Computed values

PBEsol on HSE06 geometries gives N on O's site in θ-Al2O3 (space group C2/m) (charge +2, spin 1/2, on the O site with 3 Al at a mean 1.83 Å, about C1 symmetry, nucleus: Al with 3 O at 1.72 to 1.75 Å and 1 N at 1.91 Å, 1.91 Å from the atom with the most spin) (remark: the isotropic part lacks core polarization) a ²⁷Al isotropic hyperfine coupling constant of -20.9 MHz and a b(²⁷Al) = (A_∥ − A_iso)/2 of 1.32 MHz. HSE06 hybrid DFT predicts that C at the N position (C_N) in AlN (charge 0, spin 1/2, about Cs symmetry, nucleus: Al with 3 N at 1.87 to 1.89 Å and 1 C at 2.03 Å, 2.03 Å from the atom with the most spin) (remark: the isotropic part lacks core polarization) has a ²⁷Al isotropic hyperfine coupling constant of 52.6 MHz and a b(²⁷Al) = (A_∥ − A_iso)/2 of 17.6 MHz.